{"formula": "amorphous InGaO_x (In/Ga = 3/1)", "case": "O atom (bonded to 3 In; 1.49 Å from the defect) at interstitial H (charge +1; as a hydroxyl; nearest metals In at 2.4 Å, In at 2.4 Å, In at 2.8 Å, In at 2.9 Å and In at 2.9 Å)", "xc": "HSE06 on r2SCAN geometries", "remark": "such values missed their lab check; a learned potential made the glass", "nuclear quadrupole coupling constant C_Q of ¹⁷O [MHz]": 4.40}
{"formula": "Ga diffusion along the Σ7 (21-30)[0001] symmetric tilt grain boundary in hcp Ru", "xc": "GGA-PBEsol", "remark": "the same calculation in r2SCAN missed its lab check", "activation energy Q for diffusion parallel to [4-510], incl. any defect formation [eV]": 3.68}
{"formula": "dimerized Si(100) (2×1) with a single Br chemisorbed on every dimer atom", "case": "one impact of a neutral 15 eV Ar atom, incident along the normal, aimed at a point 0.1 Å from the middle of the widest gap between the top atoms, on a line that passes 1.90 Å from Si 1.2 Å below the top and 0.15 Å from Si 2.5 Å below the top, slab at 0 K, depths below the host's highest atom, negative above it", "xc": "r2SCAN molecular dynamics", "remark": "the total energy wasn't well conserved; one trajectory, not a mean", "ΔE_pot(t = 781.5 fs) [eV]": 3.32}
{"formula": "the reaction Ni(CO)3* → Ni(CO)2* + CO* on Al-terminated Ni2Al3(10-11)", "xc": "r2SCAN+rVV10//rev-vdW-DF2", "remark": "this method puts whole depositions too far uphill; a bond is so stretched that an adsorbate may be little more than its pieces", "reaction energy at infinite separation of the adsorbed species [eV]": -0.86}
{"formula": "polar orthorhombic Hf0.5Zr0.5O2 whose cation sites are 6.25% Gd and 3.12% Ti, with 1.56% of the O sites vacant to compensate", "case": "stress-free, one quasi-random Zr15Hf14Gd2TiO63 cell, single domain, axis 1 the long one and 3 along the polarization as counted from fluorite", "xc": "GGA-PBEsol", "remark": "not checked against measurements", "piezoelectric modulus e31 [C m⁻²]": -1.39, "piezoelectric modulus e32 [C m⁻²]": -1.40, "piezoelectric modulus e15 [C m⁻²]": -0.16, "piezoelectric modulus e24 [C m⁻²]": 0.78}
{"formula": "monoclinic HfO2", "sg": "P2_1/c", "case": "complex formed by a substitutional Ti impurity at the Hf site and the Li interstitial, charge -1, spin 1, about C1 symmetry, nucleus: O with 3 Hf at 2.09 to 2.18 Å and 1 Ti at 2.19 Å, 2.19 Å from the atom with the most spin", "xc": "r2SCAN on HSE06 geometries", "remark": "in a test radical the isotropic part was over 25% off the all-electron value", "¹⁷O isotropic hyperfine coupling constant [MHz]": 0.47, "axial component of the ¹⁷O hyperfine tensor, (A∥ − A_iso)/2 [MHz]": 0.77}
{"formula": "AuAl2", "sg": "Fm-3m", "case": "isolated 0.85 nm thick (110) slab, 4 atomic layers, 300 K, current along [1-10]", "xc": "PBEsol on rescaled r2SCAN geometries", "remark": "not checked against measurements", "ballistic conductance per unit width for a Fermi level shift of -0.2 eV [G₀/nm]": 9.36, "ballistic conductance per unit width for a Fermi level shift of -0.1 eV [G₀/nm]": 8.24, "ballistic conductance per unit width for a Fermi level shift of +0.1 eV [G₀/nm]": 7.97, "ballistic conductance per unit width for a Fermi level shift of +0.2 eV [G₀/nm]": 7.60}
{"formula": "amorphous In-Ga-Zn oxide (In:Ga:Zn = 2:1:2)", "case": "O atom (bonded to 2 In and 2 Zn; 3.23 Å from the defect) at an O vacancy with one H 2.9 Å away (charge -1; as H on metal; the missing O was bonded to 2 Ga and 1 Zn; the metals nearest to the vacant site are In at 2.1 Å, In at 2.1 Å, Zn at 2.2 Å, Zn at 3.3 Å and Ga at 3.4 Å)", "xc": "r²SCAN", "remark": "not checked against measurements; a learned potential made the glass; it may ionize in a larger cell; metals trap two of the electrons, and in HSE06 such forms are almost never as stable as charge +1; includes a lasting rearrangement of the glass; without the cell's charged background, about 0.2 eV higher per unit of positive charge; with the core hole its sign may differ", "initial-state O 1s core-level shift (CLS) from the mean O binding energy in the defect-free film [eV]": 0.25, "O 1s binding energy shift without final-state effects, relative to the same atom in the absence of the defect [eV]": 0.03}
{"formula": "WSi2", "sg": "I4/mmm", "case": "Hf migration by the vacancy mechanism, on W's site, paired with a vacancy of W", "xc": "r²SCAN", "magnetic moment of Hf at the transition state [μB]": 0, "relaxation volume at the saddle point [Å³]": 14.0, "minimum Hf-Si distance at the transition state [Å]": 2.52, "minimum Hf-W distance at the transition state [Å]": 3.17}
{"formula": "Sc in place of one Mo atom 4.0 Å below the stepped Mo(321) surface", "xc": "rev-vdW-DF2", "remark": "this method missed its lab check on pure metals", "substitutional formation energy E_form (Sc supplied by solid scandium, Mo removed to solid molybdenum) [eV]": -0.18}
{"formula": "[Bi(C2O4)(OH)(H2O)3] in aqueous solution", "case": "pentagonal pyramidal, singlet, ligand bound by 2 carboxyl O; ligand, in any protonation state: oxalate", "xc": "ωB97M-V/SMD//B3LYP-D4 with 12 explicit outer waters", "total outer-water charge (IAO) [e]": 0.06}
{"formula": "H⁺ bound to O at the 180° (110) domain wall in orthorhombic Pca2_1 Hf0.5Zr0.5O2", "case": "with the tetragonal pattern reversed and the polar layers in register, cations ordered in planes that alternate along c, charge +1, defect at (0.25, 0.75, 0.25) of the non-polar parent's cell, 3-fold O site, one defect per 74 Å² of wall", "xc": "r2SCAN+rVV10", "remark": "not checked against measurements; uncorrected for its images' field, which can attract the wall", "defect–domain-wall binding energy (positive = attractive) [eV]": 0.148, "absolute energy difference between the two domains [eV]": 0.000}
{"formula": "WO3 in non-crystalline form", "case": "reaction W-O + H2O → W-OH + H-O of one molecule with one W-O bond, at one 1.76 Å bond picked for a low transition state, with the attacked W bonded to 5 O, and the leaving O to 2 W at an angle of 126° to the bond", "xc": "PBE0-D3(BJ) on r2SCAN+rVV10 geometries", "remark": "not checked against measurements; a learned potential made the glass; other bonds change too; its cells are open ones, with large voids; the search is unsure in glasses with a metal", "ΔE(free molecule + empty glass → pre-reaction complex) [eV]": -0.43}
{"formula": "single Ti adatom at a close-packed step on vicinal Ir(100)", "xc": "GGA-PBEsol", "total-energy difference, adatom at the base of the step minus adatom on the terrace [eV]": -0.362}
{"formula": "the gas-phase protolysis Ru(dmpd)2 + CH3OH → Ru(CH3O)(dmpd) + Hdmpd", "case": "Hdmpd: 2,4-dimethyl-1,3-pentadiene, dmpd: 2,4-dimethylpentadienyl", "xc": "ωB97M-V//ωB97X-D3(BJ)", "Eckart κ(T) for the highest transition state at T = 100 °C": 1, "Eckart κ(T) for the highest transition state at T = 200 °C": 1, "Eckart κ(T) for the highest transition state at T = 300 °C": 1, "Eckart κ(T) for the highest transition state at T = 400 °C": 1}
{"formula": "SiO2/4H-SiC stack with (0001) and (000-1) interfaces", "case": "added F atom (bonded to 1 Si at 1.75 Å; 0.6 Å into the amorphous SiO2 from the interface at the Si face (0001) of 4H-SiC) at an O vacancy with added F (charge -1; 0.8 Å into the amorphous SiO2 from the interface at the Si face (0001) of 4H-SiC) in a stack", "xc": "HSE06 ΔSCF", "remark": "atoms' shifts narrowly missed their lab check; one small model of the interface; the passivant doesn't stay bonded at the defect", "binding-energy separation between the F 1s core level and the 4H-SiC VBM (calibrated with one measured line) [eV]": 682.23}